Si–Si hydrolysis of Si(SiH3)(OH)2-SiH3 (silicon cluster model, aqueous, HF-assisted), associative alternative to the lowest reaction path identified, at 1 M etchant with 3 more explicit waters
functional: ωB97M-V/C-PCM//B3LYP-D4
remark: this method missed its lab check
Gibbs energy barrier at 25 °C (largest rise from the reactants or any minimum reached first): 112.5 kJ/mol

rutile TiO2–SnO2 with (110) superlattice ordering, 1 and 1 cation planes in turn, stress-free, space group Pm, the ideal rutile cell's axes a ≤ b, single domain at 0 K and fixed strain
functional: GGA-PBEsol
remark: the same calculation in r2SCAN+rVV10 missed its lab check; the cell is polar, so this may be a frozen ferroelectric's response; undoped rutile TiO2 comes out much too soft
mean static permittivity: 47.0
static permittivity normal to the layers: 24.6
static permittivity along a: 22.7
static permittivity along b: 22.7
static permittivity along c: 95.6

Ir2BaP2 (I4/mmm, no. 139), r2SCAN-relaxed structure
functional: PBEsol + Boltzmann transport with a constant mean free path
remark: the same calculation in r2SCAN missed its lab check
apparent carrier density from the size of the mean Hall coefficient at 295 K: 12.6 ×10²² cm⁻³
Hall mobility at 295 K per nm of mean free path: 0.340 cm²/(V s)

gas-phase dissociative ionization e⁻ + Ir(acac)(CO)2 → Ir(CO)2 + acac⁺ (rearranged) + 2 e⁻, acac: acetylacetonato
functional: PBE0-D3(BJ)//ωB97X-D3(BJ)
remark: not checked against measurements
thermochemical threshold energy at 0 K: 12.89 eV

Ir(111)-(2×2) with 0.25 ML of O in fcc sites, surface O atom (bonded to Ir, and to C of the adsorbate; 0.9 Å above the adsorbate-free surface's top heavy atom) beside intact adsorbed CF, adsorbed at a surface density of 0.98 × 10¹⁴ per cm²
functional: RPBE ΔSCF on r2SCAN+rVV10 geometries
remark: its lab check passed, but had no case like this; at best metastable, as a reacted form is lower; a bond of the surface opens
core-level O 1s binding energy (from the Fermi level, calibrated to one measured line): 531.04 eV

β-Si3N4 (P63/m), C on N's site next to O on N's site, in its lowest form at each charge
functional: DD-r2SCAN
remark: the pair may not be bound; not checked against measurements
relaxation volume (charge +2, Fermi level at the valence band top): 0.5 Å³
relaxation volume (charge +2, Fermi level at the conduction band bottom): 5.0 Å³
slope of the formation energy with tensile biaxial strain in the (001) plane (charge +2, Fermi level at the valence band top): -196 meV/%
slope of the formation energy with tensile strain under uniaxial stress along [100] (charge +2, Fermi level at the valence band top): -57 meV/%

single O adatom on clean GaN(10-10)
functional: transition-state theory on PBEsol with r2SCAN+rVV10's prefactor
remark: the same calculation in r2SCAN+rVV10 missed its lab check on barriers
rate per path of hopping in the second easiest direction (25 °C): 4.9e-15 s⁻¹
rate per path of hopping in the second easiest direction (100 °C): 1.7e-09 s⁻¹
rate per path of hopping in the second easiest direction (250 °C): 0.0036 s⁻¹
rate per path of hopping in the second easiest direction (400 °C): 12 s⁻¹

bare W(110), reaction HfCp(NMe2)3 → Hf(C5H5)(NMe2)2* + NMe2* (HfCp(NMe2)3 = (cyclopentadienyl)tris(dimethylamido)hafnium) at a full inhibitor layer of isopropanol (bound by iPrOH → C3H7O* + ½ H2; 4.0 per nm²), 1.48 nm² cell, gas at 10 Pa
functional: transition-state theory on r2SCAN+rVV10
remark: not checked against measurements; with estimated vibrations
log10 of the prefactor of the reaction from the adsorbed state in s⁻¹ (250 °C): 8.2
log10 of the rate constant of the reaction from the adsorbed state in s⁻¹ (250 °C): -20.7

self-trapped holes (a peroxide at charge +2) in amorphous In-Ga-Zn oxide (In:Ga:Zn = 3:1:2), on atoms within a few Å of an O site at the top of the valence band, originally bonded to Ga at 1.97 Å, Zn at 1.97 Å, Zn at 2.01 Å, Zn at 2.03 Å
functional: HSE
remark: a learned potential made the glass; not checked against measurements, and a related check on crystals missed; a single hole may be bound too weakly; one site in one model
transition level below conduction band (+2/+1): 1.06 eV
transition level below conduction band (+1/0): 1.65 eV
transition level above valence band (+2/+1): 1.16 eV
transition level above valence band (+1/0): 0.57 eV

glassy InGaZnO4, O atom (bonded to 1 Ga and 3 Zn; 2.71 Å from the defect) at an O vacancy holding one H (charge +1; as H on metal; the missing O was bonded to 2 In and 2 Zn; nearest metals In at 2.0 Å, Zn at 2.2 Å, Zn at 2.2 Å, In at 2.6 Å and Zn at 3.2 Å)
functional: r²SCAN
remark: such values missed their lab check; a learned potential made the glass
quadrupole coupling C_Q of ¹⁷O: 2.97 MHz
field-gradient asymmetry η: 0.74

AuLa (Pnma, no. 62), structure optimized with r2SCAN, axes chosen so that a > c > b
functional: r2SCAN with spin–orbit coupling + Boltzmann transport with a constant mean free path
remark: the same calculation in r2SCAN missed its lab check; a component's sign depends on the scattering that is assumed
ordinary weak-field Hall coefficient at 295 K (negative if electron-like) (field along a): 4.08 ×10⁻¹⁰ m³/C
ordinary weak-field Hall coefficient at 295 K (negative if electron-like) (field along b): 3.47 ×10⁻¹⁰ m³/C
ordinary weak-field Hall coefficient at 295 K (negative if electron-like) (field along c): -1.71 ×10⁻¹⁰ m³/C
ordinary weak-field Hall coefficient at 295 K (negative if electron-like) (averaged over directions): 1.95 ×10⁻¹⁰ m³/C

Al(CH3)3 adsorbed on Mo(110) precovered with 7.1 F per nm², 1.12 nm² cell
functional: rev-vdW-DF2
remark: this method missed its lab check on clean surfaces; the layer rearranges into a higher form than its reference, and a lower one may exist
adsorption energy (negative if bound): -1.46 eV